When Ag (111) deposited on WB (112) is calculated with r2SCAN+rVV10, the W_sep is 2.41 J/m^2, the adhesion energy W_ad (capped at twice the metal's surface energy) is 2.41 J/m^2, the θ_c is 18 ° and the interfacial distance is 2.05 angstrom. When Fm-3m Au(111) on P63/mmc InSe(0001) is calculated with r2SCAN+rVV10 (remark: this method failed a lab check: work of separation), the W_sep is 0.56 J/m^2. When the AuZn (110) [Pm3̄m]/AlInP₂ (112) [P4̄m2] [zincblende (110)] interface is calculated with r2SCAN+rVV10, the shortest interatomic distance across the interface is 2.40 angstrom and the interface dipole is 0.04 eV. We ran r2SCAN on a Hf₀.₉Al₀.₁O₁.₁₉N₀.₅₁/4H-SiC gate stack (remark: a learned potential made the glass) and found that its volumetric mass density of the gate dielectric is 9.011 g/cm3 and its electronic dielectric constant of the gate insulator is 4.977.